Task: estimate the r²SCAN+rVV10//rev-vdW-DF2 result for WO2Cl2 adsorbed on Si-terminated tetragonal WSi2(112) precovered with 4.8 CH3 per nm² (1.24 nm² cell) (remark: the same calculation in rev-vdW-DF2 missed its lab check on clean surfaces; the surface itself rearranges; the layer rearranges into a higher form than its reference, and a lower one may exist; it may split as it lands).
Answer: weakening of adsorption relative to the clean surface (positive if weaker) 1.88 eV